Computed values

Calculations on AlLa6Mg [#123] with PW91 yield a computed bandgap energy of 0.00 eV.
Calculations on ordered In0.75Ga0.25N [#6] (applied [001]–[010] shear of +3%) with r2SCAN+D4 yield an E(ε) − E(0) of 2.579 meV per atom and a σ_shear of 1.909 GPa.